DFT results

## InGaZnO₄ in the amorphous state, O atom (bonded to 3 In and 1 Ga; 3.28 Å from the defect) at an O vacancy (charge +2; the missing O was bonded to 2 In, 1 Ga and 1 Zn; nearest metals In at 2.3 Å, In at 2.3 Å, Zn at 2.5 Å, Ga at 2.9 Å and Ga at 3.2 Å)
r²SCAN results
remark: such values missed their lab check; a learned potential made the glass
¹⁷O quadrupolar coupling constant C_Q: 1.86 MHz
ηQ: 0.82